Computed values

the aqueous cleavage of the Si-N bond of Si(NH2)2(OH)-N(SiH3)2 (a cluster model of silicon nitride) by two HF, 3 further explicit waters, etchant at 1 mol/L, its parts already together, associative path / PBE0-D3(BJ)/SMD//B3LYP-D4 (remark: this method missed its lab check) / Gibbs energy of the reactant complex relative to the separated reactants (25 °C) -9.5 kJ/mol / Gibbs energy of the first transition state relative to the separated reactants (Si-F forms and H transfer, 25 °C) 14.0 kJ/mol / Gibbs energy of the first intermediate relative to the separated reactants (adduct, 25 °C) -31.4 kJ/mol / Gibbs energy of the second transition state relative to the separated reactants (2 H transfers, 25 °C) -23.0 kJ/mol / Gibbs energy of the second intermediate relative to the separated reactants (adduct, 25 °C) -69.6 kJ/mol / Gibbs energy of the third transition state relative to the separated reactants (Si-F forms, 25 °C) -39.9 kJ/mol
clean (100) surface of MgO, reaction MgCl2(N2H4)2* + 2 H* (on O) → Mg vacancy holding 2 H + MgCl2(N2H4)2(g) at a top Mg atom (originally bonded to 5 O), 1.41 nm² surface cell / HSE06-D3(BJ)//r2SCAN+rVV10 (remark: not checked against measurements; a state may be metastable) / desorption energy of the etch product 3.37 eV
insertion channel of the gas-phase GeH$_2$ + WO$_2$Cl$_2$ reaction leading to WO$_2$(GeH$_2$Cl)Cl / transition-state theory with Eckart tunneling on r2SCAN-D4//ωB97X-D3(BJ) (remark: the same calculation in ωB97M-V missed its lab check on rates; in ωB97M-V at 300 °C it's limited by collisions, so only an upper bound; overstated, as the saddle lies below the reactants; may be far slower at low pressure) / log10 of the rate constant in cm³ molecule⁻¹ s⁻¹ (100 °C, high-pressure limit) -9.5 / log10 of the rate constant in cm³ molecule⁻¹ s⁻¹ (200 °C, high-pressure limit) -9.5 / log10 of the rate constant in cm³ molecule⁻¹ s⁻¹ (300 °C, high-pressure limit) -9.4 / log10 of the rate constant in cm³ molecule⁻¹ s⁻¹ (400 °C, high-pressure limit) -9.4
silyl-transfer reaction TaI$_5$ + SiHCl$_3$ → Ta(SiCl$_3$)I$_4$ + HI in the gas phase / ωB97M-V//ωB97X-D3(BJ) (remark: not checked against measurements; an atom bridges the metal and another atom in the product) / reaction enthalpy at 298 K 92.8 kJ/mol / Gibbs energy of reaction at 100 °C and 1 bar 100.7 kJ/mol / Gibbs energy of reaction at 200 °C and 1 bar 103.2 kJ/mol / Gibbs energy of reaction at 300 °C and 1 bar 105.7 kJ/mol / Gibbs energy of reaction at 400 °C and 1 bar 108.2 kJ/mol
Ge [Fd$\bar{3}$m, no. 227], cleavage along the (100) plane, reconstructed surfaces, 8.03 Å × 8.03 Å periodic cell, split where the atomic layer spacing is 1.42 Å / PBEsol on rescaled r2SCAN geometries (remark: not checked against measurements; may be of another magnetic state) / relaxed work of separation (both faces together, for the lowest structure found in r2SCAN) 1.917 J/m²
Mo [Im$\bar{3}$m, no. 229], brittle cleavage along a (100) sheet of Cu solutes occupying Mo lattice sites, copper sheet concentration 2.52/nm², equivalent to 1 in every 4 primitive planar cells, neutral supercell, split at an interlayer distance of 1.58 Å / r2SCAN+rVV10 on r2SCAN geometries (remark: not checked against measurements; r2SCAN probably overstates the clean faces' magnetism) / relaxed work of separation (both faces together) 6.69 J/m²
Al1 N1 [F$\bar{4}$3m, no. 216], under (111)[1$\bar{1}$0] shear, all other stress components relaxed / r²SCAN / true shear stress (at 1.4% shear strain) 1.31 GPa / true shear stress (at 3.5% shear strain) 3.21 GPa / true shear stress (at 7% shear strain) 6.14 GPa / true shear stress (at 10.5% shear strain) 8.60 GPa / true shear stress (at 14% shear strain) 10.5 GPa / true shear stress (at 17.5% shear strain) 12.0 GPa
GaAl7N8 [Cm], K on Ga's site, an ordered alloy, with the pure elements as reservoirs / r2SCAN with HSE06 band edges (remark: not converged with the cell's size; not checked against measurements) / formation energy with Fermi level in mid gap 6.63 eV / most stable charge with Fermi level in mid gap -2 e
isolated Ta adatom at the B-type step (triangular microfacet) on Pt(111) / RPBE (remark: the same calculation in r2SCAN+rVV10 missed its lab check on barriers; the adatom is metastable, as it's lower once it enters or rearranges the surface) / hopping barrier on the upper terrace 0.174 eV / hopping barrier along the step's foot 0.455 eV / Ehrlich-Schwoebel barrier by a hop (descent saddle less terrace saddle) 0.892 eV
H transfer from adsorbed SiH$_3$CH$_3$ to the surface, leaving adsorbed SiH$_2$CH$_3$, on Si-terminated C54-TiSi$_2$(111) already bearing 4.4 CH$_3$CH(CH$_3$)O per square nanometer, surface cell area 1.36 nm² / optB88-vdW//rev-vdW-DF2 (remark: the same calculation in rev-vdW-DF2 missed its lab check on clean surfaces' barriers; the surface itself rearranges; the layer rearranges into a lower form than its reference; an adsorbed state may be short-lived; the layer has a lower arrangement that the search missed; the saddle has no imaginary mode on a rigid slab; counts from the reactant's rearranged layer; the top may be too high, as its layer is in a higher form than the reactant's; the search may have missed a lower arrangement of the layer; a reactant or product has no intact minimum) / activation barrier from the adsorbed reactant 1.22 eV
Cu2O [Pn-3m], Mg on Cu's site, net spin 0 μB at charge +1 and 1 μB at charge 0 / HSE06 (remark: it has rearranged away from the named sites; such barriers missed their lab check, and real ones can be far lower) / Marcus capture barrier (electron capture at charge +1) 0.22 eV / classical capture barrier from the configuration-coordinate curves (hole capture at charge 0) 2.19 eV
(11$\bar{2}$0) facet of α-AlF$_3$, reaction Al* + 3 F* + Zn(C2H5)2(g) → Al vacancy + AlF2(C2H5)(g) + ZnF(C2H5)(g) at a top Al atom (originally bonded to 5 F), 1.39 nm² surface cell / RPBE//r2SCAN+rVV10 (remark: r2SCAN+rVV10 missed its lab check on which materials etch) / overall reaction energy per atom removed 2.70 eV